DFT results

HSE06 ΔSCF on r2SCAN+rVV10 geometries predicts that an N atom (in C6H16NSi; bonded to 2 C and Si; accepting an H bond from O) of the adsorbed product of the step O-H* + SiMe3(NEt2) → O-SiMe2(NEt2)* + CH4 on a-SiO2 with OH coverage of 4.1 nm⁻² (surface concentration Γ = 0.69 nm⁻²) (remark: not checked against measurements; one small patch, and a learned potential made the glass; the surface is metastable, as it has a lower form; the product may have lower forms) has a core-level N 1s binding-energy shift (relative to N bonded to 2 C and Si in gaseous SiMe3(NEt2)) of 0.71 eV. r2SCAN meta-GGA gives an O atom (bonded to 1 In, 2 Ga and 1 Zn at 1.88 to 2.11 Å) in amorphous In-Ga-Zn oxide (In:Ga:Zn = 1:1:2) (defect-free, quenched sample 4) (remark: such values missed their lab check; a learned potential made the glass) a ¹⁷O quadrupole coupling C_Q (eQV_zz/h) of 3.21 MHz and an asymmetry ηQ of the quadrupole coupling tensor of 0.35. r2SCAN+rVV10 predicts that the 8-formula-unit SrTiO3 perovskite supercell with 1 Al substituted for Ti and 1 F for O (most stable configuration found, fully relaxed, P1 symmetry, pseudocubic a ≤ b ≤ c) (remark: this method missed its lab check; the cell is polar, so this may be a frozen ferroelectric's response; its symmetry isn't settled; omits the quantum motion that keeps real SrTiO3 non-polar) has a frequency of the soft mode polarized along a of 88 cm⁻¹, a frequency of the soft mode polarized along b of 88 cm⁻¹, a soft-mode frequency along the c axis of 74 cm⁻¹, a Δε_soft/ε_ion along a of 0.47, a relative weight of the soft mode in the phonon part of the permittivity (E ∥ b) of 0.32 and a ratio of the soft-mode dielectric strength to the ionic permittivity along c of 0.12. RPBE//rev-vdW-DF2 predicts that the surface reaction SiH2I(a) → SiHI(a) + H(a) on the Si termination of TiSi(210) (unit cell axes b < c < a) has an energy barrier for the surface reaction from the adsorbed initial state of 0.38 eV. B2GP-PLYP-D3(BJ)//ωB97X-D3(BJ) gives the gas-phase dissociative electron attachment e⁻ + WCl5(NEtMe) → WCl4(NEtMe)⁻ + Cl (remark: not checked against measurements) a thermochemical threshold at 0 K of -0.21 eV. r2SCAN+rVV10 gives octylphosphonic acid adsorbed on bare Ru(0001) surface (1.57 nm² supercell) (remark: crowded by its periodic images) a change in surface dipole moment per simulation cell upon adsorption (positive when its positive end faces outward) of 0.88 e Å, a ΔΦ of -1.02 eV, a ZPVE contribution to the adsorption energy of -0.09 eV and a ΔS_ads (harmonic, 250 °C, 1 bar) of -236 J/(mol K). r2SCAN meta-GGA gives tetragonal (P42/nmc) ZrO2 with Ga on 3.12% of the cation sites, Sc on 3.12% of the cation sites and compensating vacancies on 1.56% of the O sites (stress-free, one quasi-random Zr30GaScO63 cell) (remark: the same calculation in r2SCAN+rVV10 missed its lab check) an energy difference from the polar Pca2_1 phase, E − E(Pca2_1) of 7.3 meV per formula unit. r2SCAN on r2SCAN+rVV10 geometries predicts that a surface O atom (bonded to H and Hf, and to Hf of the adsorbate; 0.1 Å above the adsorbate-free surface's top heavy atom) beside the adsorbed product of the step O-H* + HfBr4 → O-HfBr3* + HBr on hydroxylated (-111) surface of monoclinic HfO2 with 2.3 terminal and 2.3 bridging OH groups per nm² (surface concentration Γ = 0.76 nm⁻²) (remark: the product may have lower forms) has an O Bader charge (ground state) of -1.36 e and a q_Bader(O) with the core hole (hole charge included) of -0.86 e. transition-state theory on rev-vdW-DF2//r2SCAN+rVV10 gives the reaction Ru(cymene)(chd) → Ru(cymene)* + chd (Ru(cymene)(chd) = (1,3-cyclohexadiene)(p-cymene)ruthenium) on AlN(0001) with 75% of the surface Al atoms bearing NH2 and 25% bearing NH3 (1.00 nm² periodic slab, gas held at 10 Pa) (remark: this method missed its lab check on sticking probabilities; a lower path may exist; an upper limit; crowded by its periodic images; from a constrained structure, not a true saddle; the polar slab has an unscreened field; with estimated vibrations) an Arrhenius Ea of the reaction from the adsorbed state at 250 °C of 2.73 eV and a log k (base 10, k in s⁻¹) for the surface reaction from the adsorbed state at 250 °C of -14.4. r2SCAN meta-GGA gives an O atom (bonded to 2 Ga and 1 Zn; 3.11 Å from the defect) at interstitial H (charge -1; as H on metal; nearest metals Ga at 1.6 Å, Zn at 2.4 Å, Ga at 3.0 Å, Ga at 3.2 Å and Zn at 3.3 Å) in amorphous Ga-Zn oxide (Ga:Zn = 1:1) (remark: not checked against measurements; a learned potential made the glass; usually not the lowest form at this charge; without the cell's charged background, about 0.2 eV higher per unit of positive charge; with the core hole its sign may differ) an initial-state O 1s core-level binding energy shift relative to the O average in the defect-free film of -0.35 eV and an O 1s BE shift (initial state only, same atom, defective minus pristine) of 0.03 eV. transition-state theory on r2SCAN+rVV10 (no better than guessing on published processes) gives the initial uptake of tricarbonyl(cycloheptatriene)molybdenum with no inhibitor on bare Mo(110) vs. β-Si3N4(0001) (6.0 nm⁻² OH, 6.0 nm⁻² NH) (P_prec = 10 Pa) (remark: this method missed its lab check on sticking probabilities; first steps on ideal surfaces, not a film's selectivity; the limits are for a further step that takes 1 s or no time; the slab has a lower form; this approach missed its lab check on selectivity; uptake on Mo(110) may be too high; uptake on hydroxylated Si3N4 may be too high) a lower-bound estimate of the decadic logarithm of the uptake-rate ratio of Mo(110) to hydroxylated Si3N4 at 150 °C of 11.8, a lower-bound estimate of the decadic logarithm of the uptake-rate ratio of Mo(110) to hydroxylated Si3N4 at 250 °C of 10.8, a lower-bound estimate of the decadic logarithm of the uptake-rate ratio of Mo(110) to hydroxylated Si3N4 at 350 °C of 10.1, an upper limit of log10(uptake rate on Mo(110) / uptake rate on hydroxylated Si3N4) at 150 °C of 13.1, an upper limit of log10(uptake rate on Mo(110) / uptake rate on hydroxylated Si3N4) at 250 °C of 12.6 and an upper limit of log10(uptake rate on Mo(110) / uptake rate on hydroxylated Si3N4) at 350 °C of 11.5. PBEsol ΔSCF on r2SCAN+rVV10 geometries predicts that a B atom (bonded to 3 Cl, and to O of the surface) of intact adsorbed BCl3 on hydroxylated α-Al2O3(0001), with 15.3 bridging OH per nm² (coverage 0.73 per nm²) (remark: not checked against measurements; a bond of the surface opens) has a B 1s core-level shift with respect to B bound to 3 Cl atoms in gaseous BCl3 of -2.54 eV. optB88-vdW//r2SCAN+rVV10 gives the reaction [C2H3O2]* + Mo(PhEt)2 → [C2H3O2]Mo(PhEt)* + PhEt (Mo(PhEt)2 = bis(ethylbenzene)molybdenum) at a full inhibitor layer of acetic acid (bound by AcOH → C2H3O2* + ½ H2; 5.6 per nm²), less one molecule per cell, on bare TiN(100) (1.78 nm² cell) (remark: not checked against measurements; from a constrained structure, not a true saddle) a ΔE‡ relative to the separated reactants of 2.06 eV and an activation barrier from the adsorbed state of 3.35 eV. HSE06 ΔSCF on r2SCAN+rVV10 geometries predicts that a Br atom (bonded to In of the surface) of reacted HBr (split into Br (on In) and H (on P)) on bare InP(110) surface (surface concentration Γ = 0.68 nm⁻²) (remark: its lab check passed, but had no case like this; other products may be lower) has a binding energy Eb of the bromine 3d5/2 level with respect to the vacuum level of the surface without adsorbates (calibrated to one measured line) of 72.82 eV. transition-state theory on rev-vdW-DF2//r2SCAN+rVV10 predicts that the reaction Ru(EtCp)(NC4H4) → Ru(EtCp)* + NC4H4* (Ru(EtCp)(NC4H4) = (ethylcyclopentadienyl)(pyrrolyl)ruthenium) on bare Co(0001) surface (0.84 nm² periodic slab, gas held at 10 Pa) (remark: this method missed its lab check on sticking probabilities; crowded by its periodic images; from a constrained structure, not a true saddle; the adsorbed molecule has a nearly broken bond; the product can fall back, so it assumes a further step that takes 1 s; with estimated vibrations) has a lg(r_net / s⁻¹) per site, competing pathways excluded, T = 150 °C of -10.2, a lg(r_net / s⁻¹) per site, competing pathways excluded, T = 250 °C of -8.1, a lg(r_net / s⁻¹) per site, competing pathways excluded, T = 350 °C of -6.7 and a lg(r_net / s⁻¹) per site, competing pathways excluded, T = 450 °C of -5.7. RPBE ΔSCF on r2SCAN+rVV10 geometries predicts that a Mo atom (in Cl2Mo; bonded to 2 Cl, and to 4 W of the surface) of reacted MoOCl4 (split into Cl2Mo (on W), O (on W) and 2 × Cl (on W)) on pristine W(110) (surface concentration Γ = 0.88 nm⁻²) (remark: its lab check passed, but had no case like this; its calibration, in a metal, may not carry over; other products may be lower; less sure for a transition metal in a compound) has a Mo 3d5/2 BE (vs. EF, one-point calibration to experiment) of 227.44 eV. r2SCAN+rVV10 gives the reaction [C6H6N]* + HfCp2Cl2 → Cl* + [C6H6N]Hf(C5H5)2Cl (HfCp2Cl2 = dichlorobis(cyclopentadienyl)hafnium) at a full inhibitor layer of aniline (bound by aniline → C6H6N* + ½ H2; 5.4 per nm²), less one molecule per cell, on bare Cu(111) surface (1.48 nm² supercell) (remark: a surface atom is drawn up, over an unknown barrier; an inhibitor lifts off the surface, over an unknown barrier; an unconfirmed saddle) a Hf–N distance of the forming or breaking bond in the activated complex of 2.24 angstrom, a Hf–Cl distance of the forming or breaking bond in the activated complex of 3.34 angstrom, a Cl–Cu distance of the forming or breaking bond in the activated complex of 2.19 angstrom and a N–Cu distance of the forming or breaking bond in the activated complex of 2.08 angstrom. r2SCAN meta-GGA predicts that a near-interface C dangling bond backed by three Si, Al2O3 on 4H-SiC(0001) (0.9 Å into the 4H-SiC from interface 2, the C face, (000-1), of 4H-SiC against Al2O3, total charge +1, reaction: among the atoms of C-H + H in a bond of the channel, a step that breaks C-Si, C-H and Al-H and forms C-H and C-Al) (remark: one path at one site in one model; the products have a lower arrangement; the same calculation in HSE06 missed its lab check) has an energy of the final state relative to the neutral dangling bond alone, H2 in the gas and a hole at the valence edge of 4H-SiC of -1.01 eV. PBEsol on HSE06 geometries predicts that W on In's site next to a vacancy of In in InGaZnO4 in P2/m (Ga and Zn ordered in rows, charge +2, spin 1, on the In site with 6 O at a mean 2.19 Å and the In site with 6 O at a mean 2.19 Å, about C2 symmetry, nucleus: Zn with 5 O at 1.95 to 2.18 Å, 2.04 Å from the atom with the most spin, mean of 2 alike) (remark: the isotropic part lacks core polarization) has an isotropic hyperfine coupling constant of ⁶⁷Zn of -13.4 MHz and a ⁶⁷Zn anisotropic hyperfine constant b (A∥ = a + 2b) of 3.52 MHz. r2SCAN-D4//ωB97X-D3(BJ) gives gaseous Al(OH)2 (name: dihydroxoaluminium) (remark: not checked against measurements; a structure keeps a stray imaginary mode) an adiabatic IE of 7.41 eV. rev-vdW-DF2 predicts that Al-covered Mo(110) surface (atomic Al adlayer) (surface cell area 1.12 nm²) has a Φ at 0.9 adsorbates per nm² of 4.67 eV, an average QTAIM (Bader) charge per adsorbate at 0.9 nm⁻² of 0.47 e, a Φ at 10.7 adsorbates per nm² of 4.44 eV, an average QTAIM (Bader) charge per adsorbate at 10.7 nm⁻² of 0.27 e, a Φ at 12.5 adsorbates per nm² of 4.50 eV and an average QTAIM (Bader) charge per adsorbate at 12.5 nm⁻² of 0.24 e. PBEsol on HSE06 geometries predicts that a boron atom occupying a carbon lattice site (B_C) in 4H-SiC (4H polytype, charge 0, spin 1/2, on the quasi-cubic site of C, about C1 symmetry, nucleus: Si with 3 C at 1.89 to 1.90 Å and 1 B at 1.92 Å, 1.92 Å from the atom with the most spin, mean of 2 alike) has a spin density integrated over the atom's Voronoi cell of 0.005 electrons. r2SCAN+rVV10 predicts that the reaction B-O + H2O → B-OH + H-O of one molecule with one B-O bond in B-doped silica glass with B/Si = 4/15 (simulated as Si30B8O72) (one reaction site chosen for a low transition state: 1.37 Å bond, attacked B 3-fold coordinated by O, leaving O linked to 1 B and 1 Si at 124° from the bond) (remark: this method missed its lab check on reaction energies; the glass is a bond-switching model) has a ΔrE relative to the infinitely separated molecule and glass, negative if exoergic of -0.68 eV. r2SCAN meta-GGA predicts that S substituting for Mo at the (112)[1-10] symmetric tilt grain boundary in C11b MoSi2 (4.89 solute atoms per nm²) has a smallest distance between an sulfur atom and any silicon atom of 2.38 angstrom, a smallest distance between an sulfur atom and any molybdenum atom of 2.68 angstrom, a Bader partial charge on the S solute of -0.98 e and an expansion normal to the boundary relative to the clean boundary of 0.44 angstrom. ωB97X-D3(BJ) gives gaseous Ir(CO)3(NO)⁺ (doublet, cation of: tricarbonyl(nitrosyl)iridium) a largest ∠C–Ir–N of 179 degrees. B3LYP-D4/C-PCM with no outer waters gives aqueous-phase [Cu(H2O)6]2+ (geometry: octahedral, multiplicity: 2) a distance from Cu to the nearest coordinated water oxygen of 2.022 angstrom and a largest Cu–Ow bond distance of 2.309 angstrom. scalar-relativistic r2SCAN gives the isolated neutral B–Sb diatomic system (lowest state found, φ defined by V(r) = (Z_1Z_2e²/4πε_0r)φ(r)) (remark: not checked against measurements) a screening function of the repulsive pair potential at 0.9 Å of 0.0181, a screening function of the repulsive pair potential at 1 Å of 0.0130, a screening function of the repulsive pair potential at 1.1 Å of 0.00925, a screening function of the repulsive pair potential at 1.2 Å of 0.00640, a screening function of the repulsive pair potential at 1.3 Å of 0.00418 and a screening function of the repulsive pair potential at 1.4 Å of 0.00247. rev-vdW-DF2 predicts that Al(C2H5)2F adsorbed on the Al/Co-terminated CoAl(110) surface (remark: this method missed its lab check; some starts fell apart, so it may be short-lived) has a binding energy to the surface (negative if bound) of -1.81 eV and a formation energy w.r.t. Al(s) + CH4(g) + HF(g) + H2(g) of -0.30 eV. transition-state theory on HSE06-D3(BJ)//r2SCAN+rVV10 predicts that the reaction CH3* + H* → CH4(g) (recombinative desorption) at two neighbouring top atoms (Ga-CH3 and Ga-H) on otherwise H-terminated GaN(0001) with one In atom substituted at the nearest equivalent top-layer site not bonded to the reaction site (H adatoms at 0.75 per surface atom, 1.05 nm² cell) (remark: r2SCAN+rVV10 missed its lab check on barriers) has a log10[k(700 °C)/s⁻¹] of -0.5, a log10[k(900 °C)/s⁻¹] of 1.8 and a log10[k(1100 °C)/s⁻¹] of 3.4. LAK on r2SCAN geometries gives an In atom (bonded to 6 O; 3.98 Å from the defect) at an O vacancy (charge +2; the missing O was bonded to 1 In, 1 Ga and 2 Zn; nearest metals Zn at 2.3 Å, In at 2.7 Å, Zn at 2.7 Å, Ga at 2.9 Å and Ga at 3.3 Å) in a-InGaZnO (In:Ga:Zn = 3:1:2) (remark: such values missed their lab check, which had only other elements; a learned potential made the glass) a ¹¹⁵In nuclear quadrupole coupling constant (C_Q) of 305 MHz. HSE06 (partly with r2SCAN force constants) + T-matrix and Boltzmann transport gives Hf on Sn's site in rutile SnO2 in P42/mnm (neutral, 1e20 defects/cm³, averaged over directions) (remark: the same calculation in r2SCAN missed its lab check) a loss of lattice thermal conductivity (LTC) at 300 K of 18 % and an increase in thermal resistivity at 300 K of 4.6 m K/kW. DFT (PBEsol) gives the Σ33 (714)[11-2] CSL symmetric tilt grain boundary in Ir (fcc) (remark: the same calculation in r2SCAN missed its lab check) a grain boundary formation energy of 2.063 J m-2.